formula  symmetry  functional  per-atom electron population of the occupied Cl(3p) states  barycentre of the filled part of the Cl 3p band referenced to the valence band edge Ev [eV]
C₅H₅ClN₂  P2₁/c  r2SCAN+rVV10  5.1  -3.79